Formula  Space group  Functional  Remark  Highest zone-center phonon [cm⁻¹]
PdGa3  Cmcm  PBEsol  without LO-TO splitting  232
Nb4Ir5Zn  P4/mmm  MACE-MPA-0 (machine-learned potential)  without LO-TO splitting  206
ScPd7Ga2  I4/mmm  PET-OMAD-S (machine-learned potential)  without LO-TO splitting  244
Ir6NiGa5  Immm  PET-OMat-S (machine-learned potential)  without LO-TO splitting  232
RbNa2H3  Immm  PBEsol  without LO-TO splitting  907
MgNi5  Cmmm  PBEsol  without LO-TO splitting  362
W3Mo3Al2  R32  PET-MAD-S 1.6 (machine-learned potential)  without LO-TO splitting  345
Ni2ZrGe2  I4/mmm  PBEsol  without LO-TO splitting  304
InSeO3F  P2_1/m  PBEsol  without LO-TO splitting  832
SnSi4C  Imm2  PET-MAD-S 1.6 (machine-learned potential)  without LO-TO splitting  593
Na2PtI6  R-3  PET-OMat-S+D3(BJ) (machine-learned potential)  without LO-TO splitting  174
Ti4SiC2As  P-6m2  SevenNet-l3i5 (machine-learned potential)  without LO-TO splitting  571
Ir2AuZn3  P4/mmm  PET-MAD-S 1.6 (machine-learned potential)  without LO-TO splitting  216
CoCu2Al2  I4mm  MACE-MPA-0 (machine-learned potential)  without LO-TO splitting  290
InTeS2  R-3m  SevenNet-l3i5 (machine-learned potential)  without LO-TO splitting  374
TiCoAl  Cmcm  EAM (force field)  doubtful: it relaxed to a cell whose proportions differ from the given one's by over 8%; without LO-TO splitting  316
BaYPd2Ga2  P-3m1  PET-MAD-S 1.6 (machine-learned potential)  without LO-TO splitting  187
SbAs2Se6  C2/c  PET-MAD-S 1.6 (machine-learned potential)  without LO-TO splitting  229
LaNiBi  F-43m  PBEsol  without LO-TO splitting  143
Pt5Cu  Cmmm  EAM (force field)  without LO-TO splitting  194
Ta4Pt  I4/m  EAM (force field)  without LO-TO splitting  156
Ca2Pt2GaSn3  Cm  PBEsol  without LO-TO splitting  203
Ru3Ir2NiAl2  P4/mmm  SevenNet-0 (machine-learned potential)  without LO-TO splitting  351
Au3Ag6In2  C2/m  PET-OMAD-S (machine-learned potential)  without LO-TO splitting  155
AcBr2I  Cmcm  MACE-MPA-0 (machine-learned potential)  without LO-TO splitting  146
MgLa2Zn  P4/mmm  MACE-MPA-0 (machine-learned potential)  without LO-TO splitting  178
VPtGa  I4mm  PET-OMat-S (machine-learned potential)  without LO-TO splitting  280
WHg2TlF6  Immm  PBEsol  without LO-TO splitting  649
Cr5Mn  C2/m  PBEsol  without LO-TO splitting  347
RbGaF3  P-1  PBEsol  without LO-TO splitting  569
Ti3Pt2NiGe3  P3m1  PBEsol  without LO-TO splitting  308
VNbO4  C2/m  PET-OMat-S (machine-learned potential)  without LO-TO splitting  839